Calculated properties

With hybrid DFT (HSE06), we obtain for orthorhombic LiAgInCl3 (space group Imm2) (remark: doubtful: it includes the strain energy of another functional's geometry) a formation energy referenced to the Immm phases of Li2InCl3 and Ag2InCl3 of 3.373 meV per atom.

Calculations on monoclinic Li3AgIn2Cl6 (space group C2) with HSEsol (remark: doubtful: it includes the strain energy of another functional's geometry) yield a formation energy referenced to the Immm phases of Li2InCl3 and Ag2InCl3 of 2.973 meV per atom.